DFT results

[DFT-PBE] ZrO2, (100) thin film, about 9 Å thick: lattice constant a = 3.621 Å, lattice constant b = 5.283 Å, mean distance to the nearest neighbour = 2.067 Å, height between the outermost atoms = 7.395 Å
[DFT-PBEsol] AlGaO3 (R3c): formation energy = -2.51 eV per atom
[PET-MAD-S 1.6 (machine-learned potential)] GaAl2Sb3 (P3m1): formation energy = -0.25 eV per atom
[DFT (LDA)] Ta3NbS8 (Cm) (remark: doubtful): density of states within about 0.4 eV of the Fermi level = 0.637 states/eV per atom
[vdW-DF-cx] TiGeSi (Fdd2), (010)-oriented surface, 8.6 Å film (remark: doubtful: it includes the strain energy of another functional's geometry): surface energy = 2.11 J/m²
[DFT-PBEsol] Ni3In2Sb2 (Cm), cobalt-on-nickel substitution (next to 3 In, 2 Ni and 3 Sb), 6.67% Co: density of states within about 0.4 eV of the Fermi level = 0.523 states/eV per atom
[MACE-MPA-0 (machine-learned potential)] CsLaS2 (R-3m), chlorine-on-sulfur substitution, 1 in 14: substitution energy = -0.57 eV
[DFT (LDA)] Ti4CN (Cmmm), neutral N vacancy, 24-atom cell, from the pure elements: formation energy = 5.58 eV
[DFT (LDA)] NbW2MoS8 (P3m1), neutral S vacancy (site 3 of 8), 36-atom cell (remark: doubtful): density of states within about 0.4 eV of the Fermi level = 0.207 states/eV per atom
[DFT (LDA)] AlNbO4 (Pnc2) (remark: doubtful: it includes the strain energy of another functional's geometry): formation energy = -3.25 eV per atom
[DFT-PBE] InGaSbAs (Pm): formation energy = -0.17 eV per atom
[DFT-PBE] Fe3CoNi8 (Cmmm), neutral missing nickel atom (site 1 of 3), 24-atom cell: mean outward shift of the defect site's first shell of neighbours = -0.023 Å, largest shift of a host atom = 0.066 Å
[DFT-PBEsol] SnSiO4 (C222_1), (110)-oriented surface, 15.3 Å film: surface energy = 0.50 J/m²
[PBE0@PBE] monoclinic Ga2O3, (100)-oriented surface, 18.2 Å film: computed band gap = 4.41 eV; vs experiment: bulk Ga2O3 (β, C2/m): optical gap = 4.7 eV (single crystal, (100) face, UV transmission)
[DFT-PBE] KNaLi2Se2 (P4mm), neutral missing selenium atom (site 2 of 2), 24-atom cell, from the pure elements: formation energy = 4.18 eV
[SevenNet-l3i5 (machine-learned potential)] GeSb2Te4 (R3m) (remark: doubtful: it includes the strain energy of another functional's geometry): formation energy = -0.12 eV per atom; vs experiment: GeSb2Te4 (layered tetradymite-like, R-3m): formation enthalpy = -79.14 kJ/mol (298 K, silver-saturated, extrapolated from 455-505 K, EMF of galvanic cells)
[DFT-PBE] Ni2PAsS2 (P2_1): formation energy = -0.34 eV per atom
[HSE06@PBE] low quartz (SiO2): computed band gap = 7.67 eV; vs experiment: band gap = 8.9 eV (α-quartz)
[DFT-PBEsol] cubic GeTe, (100)-oriented surface, 12.0 Å film (remark: doubtful: the cells may differ in a second way, such as a distortion that only some of them made, so their differences needn't come from the stated change): electron affinity = 3.79 eV; vs experiment: GeTe (R3m): electron affinity = 4.2 eV (2e+20 carriers per cm³, from Al-Al2O3-GeTe junction, tunnelling)
[MS2] LaY3Al8 (P-4m2): density of states within about 0.4 eV of the Fermi level = 0.496 states/eV per atom
[PET-OMAD-S (machine-learned potential)] TlBiSeTe (R3m), (11-20)-oriented surface, 6.5 Å film: surface energy = 0.51 J/m²
[PET-OMat-S (machine-learned potential)] CdHgSTe (R3m): bulk modulus = 38 GPa
[DFT-PBEsol] Ta2NbRu3 (P4/mmm), (110)-oriented surface, 8.6 Å film: density of states within about 0.2 eV of the Fermi level = 0.620 states/eV per atom
[DFT-PBEsol] InAs, (110) thin film, about 9 Å thick, with N for the outermost As: mean distance to the nearest neighbour = 2.290 Å, height between the outermost atoms = 5.266 Å, distance from a replaced site to the nearest atom of the rest of the film = 2.119 Å
[DFT-r2SCAN] LaAl6 (P4/nbm), barium-on-lanthanum substitution, 1 in 4: density of states within about 0.4 eV of the Fermi level = 0.273 states/eV per atom
[DFT-PBE] Pt2SiGe (Pmc21), (010) surface, 12.2 Å film: computed band gap = 0.00 eV
[PET-OMat-S (machine-learned potential)] Mg6Sb3As (R-3m): formation energy = -0.29 eV per atom
[PBE+D3(BJ)] InGaAlAs3 (P3m1), (11-20)-oriented surface, 6.2 Å film (remark: doubtful: it includes the strain energy of another functional's geometry): surface energy = 0.80 J/m²
[DFT-r2SCAN] CuNi3, (111) thin film, about 8 Å thick, with Co for the outermost Cu: work function = 4.98 eV
[DFT (LDA)] TlBiCl4 (Cmmm), (010)-oriented surface, 5.1 Å film (remark: doubtful: it includes the strain energy of another functional's geometry): surface energy = 0.11 J/m²
[DFT-PBEsol] gray antimony (Sb), neutral carbon interstitial defect, 32-atom cell, from the pure elements: formation energy = 3.57 eV
[DFT-r2SCAN] BN (P-6m2), 2D sheet, 4 layers (remark: doubtful): ionization energy = 6.11 eV